First-principles data

* ThCr2Si2-type As2BaNi2: PBE density of states at the Fermi level 0.740 states/eV per atom
* Cd3Pd3Sb2 [Pm]: PBE density of states at the Fermi level 0.394 states/eV per atom
* CuBiH4 [Cmmm], at 8 GPa: PBE density of states at the Fermi level 0.197 states/eV per atom
* CaGa5 [F-43m], at 0.5 GPa: WC density of states at the Fermi level 0.592 states/eV per atom
* Au5CoSn2 [Pmm2], at 2.5 GPa: PBEsol density of states at the Fermi level 0.673 states/eV per atom, spin polarisation near the Fermi level -51.40 %, largest spin moment on one atom 1.477 μB
* Zn [Fm-3m]: LDA (remark: doubtful) density of states at the Fermi level 0.312 states/eV per atom, mean Fermi velocity 13.12 10⁵ m/s
* Mn3O6Te [R3]: PBE density of states at the Fermi level 0.063 states/eV per atom, spin polarisation near the Fermi level -71.34 %, largest spin moment on one atom 4.717 μB
* Si2TaZr [R-3m], +1% biaxial strain in the (0001) plane: r2SCAN density of states at the Fermi level 0.550 states/eV per atom, energy relative to the unstrained cell 1.767 meV/atom, mean in-plane stress, positive in tension 1.591 GPa
* AgAuMg2 [Pmm2], on the lattice of AuAgCd2: PBEsol density of states at the Fermi level 0.282 states/eV per atom, mean Fermi velocity 12.55 10⁵ m/s
* PtNiCu2 [C2/m], at 4.5 GPa: WC density of states at the Fermi level 0.575 states/eV per atom, mean Fermi velocity 4.664 10⁵ m/s
* PtSn2Zn [P-3m1]: r2SCAN density of states at the Fermi level 0.340 states/eV per atom, mean Fermi velocity 10.28 10⁵ m/s
* SnAu [P63/mmc]: PBEsol density of states at the Fermi level 0.421 states/eV per atom
* L11 CuNi: rSCAN density of states at the Fermi level 0.738 states/eV per atom, mean Fermi velocity 4.097 10⁵ m/s
* GeTe [P63/mmc]: r2SCAN density of states at the Fermi level 0.143 states/eV per atom, energy relative to the rocksalt structure 64.53 meV/atom
* HfMoP2 [Imm2], -2.4% uniaxial strain along [100]: PBE density of states at the Fermi level 0.170 states/eV per atom, mean Fermi velocity 3.231 10⁵ m/s, energy relative to the unstrained cell 6.591 meV/atom, uniaxial stress, positive in tension -5.315 GPa
* Ga2Se3 [R-3c], at 1 GPa: PBE density of states at the Fermi level 0.023 states/eV per atom